DFT results

ordered PbS$_{0.25}$Se$_{0.75}$ [Pmm2, No. 25]
functional: rev-vdW-DF2
V/N: 28.7 A^3/atom

SnSi5 [P3m1], -1% biaxial strain in the (0001) plane
functional: PBE
lowest Γ-point phonon frequency excluding acoustic modes (imaginary reported as negative): 66.52 cm⁻¹

ordered Nb$_{0.5}$Ta$_{0.5}$VSi$_2$ [Pmmm, No. 47], on the lattice of HfTaV2Si4
functional: RPBE
DOS near E$_F$ (about ±0.2 eV): 0.620 states/eV per atom

Au1 Cr1 O2 [R$\bar{3}$m, No. 166], at 10 GPa
functional: LDA (VWN)
largest on-site spin moment: 2.530 μ_B

SnC2O6 [C2], +2.25% shear strain between [001] and [010]
functional: PBEsol
avg. NN distance r$_{NN}$: 1.446 Å
smallest first-neighbour distance of oxygen: 1.361 Å
maximum first-shell bond length around oxygen: 1.436 Å

W2GeSi3 [Imma], at 6 GPa
functional: PBE
V/N: 13.7 A^3/atom

Ca3 Fe2 O6 [I4/mmm, No. 139]
functional: rigid-ion Morse (force field)
bulk modulus B$_0$: 131 GPa

Sb2 Te3, 2D sheet
functional: HSE06
calculated minimum direct energy gap: 1.244 eV

M'-type GdTaO$_4$
functional: PBE
largest on-site spin moment: 6.815 μ_B

C1 Si1 [P6$_3$mc, No. 186], -0.8% biaxial strain in the (0001) plane
functional: PBE
conduction-band effective mass: 0.42 m₀
observed: unstrained C1 Si1 (α, wurtzite, P63mc): electron mass 0.6 m_e

Fe2Pt3Co3 [P4mm]
functional: LDA
total magnetic moment per atom: 1.39 μB per atom

α-GeTe, +1.6% biaxial strain in the (11-20) plane
functional: PBE+SOC
calculated minimum direct energy gap: 0.558 eV

Hf1 O3 Sr1 [Imma, No. 74], -1.5% biaxial strain in the (001) plane
functional: WC
V/N: 13.2 A^3/atom

MgCuO2 [P4/mmm]
functional: PBE+D3(BJ)
lowest Γ-point phonon frequency excluding acoustic modes (imaginary reported as negative): -220.1 cm⁻¹

NiPdGeSi [Pm]
functional: PET-OMat-S (machine-learned potential)
lowest Γ-point phonon frequency excluding acoustic modes (imaginary reported as negative): 102.8 cm⁻¹

SrCaIr3O8 [R3m]
functional: r2SCAN
calculated band gap E$_g$: 0.00 eV